Formula	Symmetry	Case	Functional	Remark	Result
NaLi2AcP2	#164	ε_[0001] = -1.6%, uniaxial	DFT-HSE06	-	onset of strong absorption (10 per μm) 2.228 eV; reflectance at 589 nm 31.58 %; refractive index at 589 nm 3.537; extinction coefficient at 589 nm 0.309; refractive index at 193 nm 2.078; extinction coefficient at 193 nm 2.301
LaAlSiO	#186	-	DFT-HSE06	-	mean electron mass 0.28 m_e
Ga5P4As	#166	at the lattice parameters of In5P4As	DFT-PBEsol	doubtful	density of states within about 0.2 eV of the Fermi level 0.572 states/eV per atom
Zr3CoSi3	C2/m	-	PET-OMat-S (machine-learned potential)	-	volume 16.5 Å³/atom